Crystal  Space group  Theory  Highest LO frequency of the IR-active modes [cm-1]
scheelite SrWO4  I41/a  DFT-r2SCAN  904
MgZnRhO4  Imma, #74  PBEsol+U  678
MgCdZn2Se4  I-42m, #121  r2SCAN and r2SCAN+rVV10  329
Hg3S2F2  I213, #199  DFT-r2SCAN  331
Ba2Cu2Te2S  C2/m, #12  r2SCAN and r2SCAN+rVV10  278
Sr2MnSbO6  I4/m, #87  r2SCAN+U and HSE06  778
SrAgF5  C2/c, #15  r2SCAN and HSE06  579
Ca2ScNbO6  P21/c  DFT-r2SCAN  751